1. Nb4GaC3 (P63/mmc): DFT-r2SCAN room-temperature resistivity 35.0 μΩ·cm
2. Y3MgN (Pm-3m): DFT-r2SCAN room-temperature resistivity 140.0 μΩ·cm